According to r2SCAN+U, Mo2CrLiO8 (P1, #1) has a volume of 10.7 Å³/atom.

According to r²SCAN, BiGaIn4Ce2 (I4/mmm, #139) has a volume of 26.1 Å³/atom.